Compound; System; Theory; Remark; Result
low-density amorphous InGaZnO4 (5.53 g/cm³); In atom (bonded to 6 O at 2.07 to 2.49 Å), defect-free, quenched sample 2; r2SCAN with semicore states; "such values missed their lab check, which had only other elements; a learned potential made the glass"; ¹¹⁵In nuclear quadrupole coupling constant (C_Q) -212 MHz
α-cristobalite SiO2(101) with 4.9 single silanols per nm²; loss peak (mostly the O-H stretch of weakly hydrogen-bonded OH bonded to Si) in the infrared difference spectrum (after less before, reacting groups only, field normal to the surface, 20 cm-1 line width) of the step O-H* + HfCp(NMe2)3 → O-Hf(C5H5)(NMe2)2* + HNMe2, 1.6 nm² cell; r2SCAN+rVV10; "such values missed their lab check in r2SCAN+rVV10; the product may have lower forms"; harmonic vibrational frequency 3697 cm-1